{"formula": "SrMg4Ir", "sg": "Pmma", "xc": "r²SCAN", "main component V_zz of the EFG tensor at Ir [×10²¹ V/m²]": -9.10, "asymmetry parameter η of the Ir EFG tensor": 0.35}
{"formula": "Sc2Rh4Ir2C", "sg": "I4/mmm", "xc": "r²SCAN", "main component V_zz of the EFG tensor at Rh [×10²¹ V/m²]": 1.87, "asymmetry parameter η of the Rh EFG tensor": 0.53}
{"formula": "Y6IrSn2", "sg": "P-62m", "xc": "r²SCAN", "main component V_zz of the EFG tensor at Ir [×10²¹ V/m²]": 18.7, "asymmetry parameter η of the Ir EFG tensor": 0.00, "magnitude of the Ir quadrupole coupling constant [MHz]": 369, "frequency of the uppermost Ir NQR line [MHz]": 185}
{"formula": "La6AuSn2", "sg": "P-62m", "xc": "r²SCAN", "main component V_zz of the EFG tensor at Au [×10²¹ V/m²]": 5.71, "asymmetry parameter η of the Au EFG tensor": 0.00, "magnitude of the Au quadrupole coupling constant [MHz]": 75.5, "frequency of the uppermost Au NQR line [MHz]": 37.8}